According to r²SCAN, hexagonal lithium borohydride [P63mc] has an electronic contribution to the dielectric constant from r2SCAN of 2.36. At the r²SCAN level, Be4ReN5 [Cc] shows an electronic contribution to the dielectric constant from r2SCAN of 6.51. According to r²SCAN, Al2Si2O5(OH)4 [P1] has an electronic contribution to the dielectric constant from r2SCAN of 2.47. At the r²SCAN level, NaLuMgSe3 [R3m] shows an electronic contribution to the dielectric constant from r2SCAN of 5.06. According to r²SCAN, MgInSe2 [I-4] has an electronic contribution to the dielectric constant from r2SCAN of 6.62. According to r²SCAN, cubic SrF2 [Fm-3m] has an electronic contribution to the dielectric constant from r2SCAN of 2.17. When it is measured, the electronic permittivity is 2.07 (fluorite). At the r²SCAN level, Cs2Mg(TeO3)2 [R-3m] shows an electronic contribution to the dielectric constant from r2SCAN of 3.34. At the r²SCAN level, Cu3SbI6 [P31m] shows an electronic contribution to the dielectric constant from r2SCAN of 7.38. At the r²SCAN level, KScSe2 [R-3m] shows an electronic contribution to the dielectric constant from r2SCAN of 5.82. At the r²SCAN level, CsPaS3 [Pm-3m] shows an electronic contribution to the dielectric constant from r2SCAN of 7.38. At the r²SCAN level, montroydite (mercury(II) oxide) shows an electronic contribution to the dielectric constant from r2SCAN of 5.33. According to r²SCAN, vacancy-ordered double perovskite cesium hafnium chloride has an electronic contribution to the dielectric constant from r2SCAN of 2.79. According to r²SCAN, Li3AlS3 [C2] has an electronic contribution to the dielectric constant from r2SCAN of 3.90. According to r²SCAN, SrCaHf2O6 [R3] has an electronic contribution to the dielectric constant from r2SCAN of 4.04. According to r²SCAN, Li2SrTe2 [P-3m1] has an electronic contribution to the dielectric constant from r2SCAN of 4.99. According to r²SCAN, BiAlTeO6 [P312] has an electronic contribution to the dielectric constant from r2SCAN of 4.43.